Simulation summary

crystal & system & theory & remark & E − E$_{wz}$ [meV per formula unit] \\
\hline
rs-Al$_{0.75}$Sc$_{0.25}$N with 4.17 cation% Mg and 4.17 cation% Hf & fully relaxed Al$_{32}$Sc$_{12}$Hf$_{2}$Mg$_{2}$N$_{48}$ supercell, one special quasi-random structure & HSE06 on r2SCAN+rVV10 geometries & the same calculation in r2SCAN+rVV10 missed its lab check & 124.7 \\
layered hexagonal (held flat) Al0.67Sc0.33N with As on 2.08% of the anion sites & stress-free, one quasi-random Al32Sc16N47As cell & DFT-LDA & not checked against measurements & 83.3 \\
cubic zinc-blende Al$_{0.75}$Sc$_{0.25}$N with 2.08% of the cations substituted by Mg and 2.08% by Zr & fully relaxed Al$_{34}$Sc$_{12}$ZrMgN$_{48}$ supercell, one special quasi-random structure & DFT-LDA & not checked against measurements & 107.4 \\
GaN:Be,Hf (16.7 and 16.7 cat%, respectively), layered hexagonal structure with the layers fixed flat & fully relaxed Ga$_{32}$Be$_{8}$Hf$_{8}$N$_{48}$ supercell, one special quasi-random structure & GGA-PBEsol & not checked against measurements & 278.3 \\
h-BN-like bulk Al$_{0.67}$Sc$_{0.33}$N (layers kept flat) with 2.08% cation-site Hf and 2.08% anion-site C substitution & fully relaxed Al$_{31}$Sc$_{16}$HfCN$_{47}$ supercell, one special quasi-random structure & HSE06 on r2SCAN+rVV10 geometries & not checked against measurements & 75.1 \\
zinc blende GaN with Mg on 12.5% of the cation sites and W on 4.17% of the cation sites & stress-free, one quasi-random Ga40Mg6W2N48 cell & GGA-PBEsol & not checked against measurements & 14.8 \\
layered hexagonal (held flat) AlN with Mg on 12.5% of the cation sites and Hf on 12.5% of the cation sites, with the dopants filling whole columns along c & variable-cell relaxation to zero stress, Al$_{36}$Mg$_{6}$Hf$_{6}$N$_{48}$ supercell & r2SCAN+rVV10 & not checked against measurements & 143.9 \\
rock salt Al0.75Sc0.25N with P on 2.08% of the anion sites & fully relaxed Al$_{36}$Sc$_{12}$PN$_{47}$ supercell, one special quasi-random structure & HSE06 on r2SCAN+rVV10 geometries & the same calculation in r2SCAN+rVV10 missed its lab check & 214.5 \\
rs-AlN with 25 cation% Mg and 25 cation% Ge & fully relaxed Al$_{24}$Mg$_{12}$Ge$_{12}$N$_{48}$ supercell, one special quasi-random structure & HSE06 on r2SCAN+rVV10 geometries & the same calculation in r2SCAN+rVV10 missed its lab check & 355.0 \\
layered hexagonal (held flat) Al0.75Sc0.25N with Zn on 8.33% of the cation sites and Zr on 8.33% of the cation sites & stress-free, one quasi-random Al28Sc12Zr4Zn4N48 cell & r2SCAN+rVV10 & not checked against measurements & 79.6 \\
cubic zinc-blende Al$_{0.67}$Sc$_{0.33}$N with 8.33% of the cations substituted by Ca and 8.33% by Hf & fully relaxed Al$_{24}$Sc$_{16}$Hf$_{4}$Ca$_{4}$N$_{48}$ supercell, one special quasi-random structure & DFT-LDA & not checked against measurements & 143.1 \\
rs-AlN with 4.17 cation% In and 4.17 cation% La & fully relaxed Al$_{44}$In$_{2}$La$_{2}$N$_{48}$ supercell, one special quasi-random structure & HSE06 on r2SCAN+rVV10 geometries & the same calculation in r2SCAN+rVV10 missed its lab check & 435.7 \\
rs-AlN with 4.17 cation% Zn and 4.17 cation% Ge & fully relaxed Al$_{44}$Zn$_{2}$Ge$_{2}$N$_{48}$ supercell, one special quasi-random structure & GGA-PBEsol & the same calculation in r2SCAN+rVV10 missed its lab check & 276.5 \\
sphalerite-type Zn$_{0.67}$Mg$_{0.33}$O with Sc occupying 4.17% of the cation sublattice and compensating vacancies occupying 2.08% of it & fully relaxed Zn$_{29}$Mg$_{16}$Sc$_{2}$O$_{48}$ supercell, one special quasi-random structure & GGA-PBEsol & not checked against measurements & 38.3 \\
cubic zinc-blende ZnO with 16.7% of the cations substituted by Na and 16.7% by B & fully relaxed Zn$_{32}$Na$_{8}$B$_{8}$O$_{48}$ supercell, one special quasi-random structure & DFT-LDA & not checked against measurements & 1.9 \\
rs-Al$_{0.75}$Sc$_{0.25}$N with 8.33 cation% Mg and 8.33 cation% Ti & fully relaxed Al$_{28}$Sc$_{12}$Ti$_{4}$Mg$_{4}$N$_{48}$ supercell, one special quasi-random structure & GGA-PBEsol & the same calculation in r2SCAN+rVV10 missed its lab check & -16.1 \\
rs-Al$_{0.75}$Sc$_{0.25}$N with 4.17 cation% Ca and 4.17 cation% Hf & fully relaxed Al$_{32}$Sc$_{12}$Hf$_{2}$Ca$_{2}$N$_{48}$ supercell, one special quasi-random structure & DFT-LDA & the same calculation in r2SCAN+rVV10 missed its lab check & 43.7 \\
sphalerite-type Zn$_{0.67}$Mg$_{0.33}$O with Zr occupying 2.08% of the cation sublattice and compensating vacancies occupying 2.08% of it & fully relaxed Zn$_{30}$Mg$_{16}$ZrO$_{48}$ supercell, one special quasi-random structure & r2SCAN+rVV10 & not checked against measurements & 43.2 \\
rs-GaN with 12.5 cation% Mg and 4.17 cation% Mo & fully relaxed Ga$_{40}$Mg$_{6}$Mo$_{2}$N$_{48}$ supercell, one special quasi-random structure & r2SCAN meta-GGA & the same calculation in r2SCAN+rVV10 missed its lab check & 679.5 \\
sphalerite-type AlN with Fe occupying 4.17% of the cation sublattice & fully relaxed Al$_{46}$Fe$_{2}$N$_{48}$ supercell, one special quasi-random structure & GGA-PBEsol & not checked against measurements & 39.7 \\
zinc-blende Al$_{0.75}$Sc$_{0.25}$N co-doped with 4.17% Hf on the cation sublattice and 4.17% C on the anion sublattice & fully relaxed Al$_{34}$Sc$_{12}$Hf$_{2}$C$_{2}$N$_{46}$ supercell, one special quasi-random structure & r2SCAN meta-GGA & not checked against measurements & 116.8 \\
GaN:Li,Zr (12.5 and 25 cat%, respectively), layered hexagonal structure with the layers fixed flat & fully relaxed Ga$_{30}$Zr$_{12}$Li$_{6}$N$_{48}$ supercell, one special quasi-random structure & DFT-LDA & not checked against measurements & 131.6 \\
AlN:In,Y (8.33 and 8.33 cat%, respectively), layered hexagonal structure with the layers fixed flat & fully relaxed Al$_{40}$In$_{4}$Y$_{4}$N$_{48}$ supercell, one special quasi-random structure & r2SCAN meta-GGA & not checked against measurements & 272.8 \\
rock salt AlN with As on 8.33% of the anion sites & variable-cell relaxation to zero stress, Al$_{48}$N$_{44}$As$_{4}$ supercell & r2SCAN+rVV10 & this method missed its lab check & 465.1 \\
zinc blende AlN with In on 4.17% of the cation sites and Gd on 4.17% of the cation sites & stress-free, one quasi-random Al44In2Gd2N48 cell & DFT-LDA & not checked against measurements & 44.6 \\
layered hexagonal (held flat) Zn0.67Mg0.33O with Li on 8.33% of the cation sites and compensating vacancies on 4.17% of the O sites & stress-free, one quasi-random Zn28Mg16Li4O46 cell & r2SCAN+rVV10 & not checked against measurements & 23.8 \\
rock salt Al0.75Sc0.25N with Zn on 2.08% of the cation sites and Zr on 2.08% of the cation sites & stress-free, one quasi-random Al34Sc12ZrZnN48 cell & r2SCAN meta-GGA & the same calculation in r2SCAN+rVV10 missed its lab check & 210.6 \\
rs-AlN with 4.17 cation% Ga and 4.17 cation% Gd & fully relaxed Al$_{44}$Ga$_{2}$Gd$_{2}$N$_{48}$ supercell, one special quasi-random structure & HSE06 on r2SCAN+rVV10 geometries & the same calculation in r2SCAN+rVV10 missed its lab check & 375.6 \\
rs-AlN with 37.5 cation% Mg and 12.5 cation% W & fully relaxed Al$_{24}$Mg$_{18}$W$_{6}$N$_{48}$ supercell, one special quasi-random structure & r2SCAN+rVV10 & this method missed its lab check & -35.6 \\
rs-AlN with 8.33 cation% Sr and 8.33 cation% Hf & fully relaxed Al$_{40}$Sr$_{4}$Hf$_{4}$N$_{48}$ supercell, one special quasi-random structure & r2SCAN meta-GGA & the same calculation in r2SCAN+rVV10 missed its lab check & 419.2 \\
sphalerite-type ZnO with Ge occupying 2.08% of the cation sublattice and compensating vacancies occupying 2.08% of it & fully relaxed Zn$_{46}$GeO$_{48}$ supercell, one special quasi-random structure & DFT-LDA & not checked against measurements & 15.4 \\
zb-GaN supercell with Ca substituted at 18.8% of the cation positions and 6.25% of the N positions emptied to compensate & fully relaxed Ga$_{39}$Ca$_{9}$N$_{45}$ supercell, one special quasi-random structure & DFT-LDA & not checked against measurements & 75.4 \\